First-principles data

Mg1 Rh1, (110) thin film, about 11 Å thick | GGA-PBE | density of states within about 0.2 eV of the Fermi level: 0.806 states/eV per atom
Co1 Pd1(001) slab (C2/m), 13.1 Å film | GGA-PBEsol | density of states within about 0.2 eV of the Fermi level: 1.208 states/eV per atom | spin polarisation near the Fermi level: -78.82 % | largest spin moment on one atom: 2.040 μB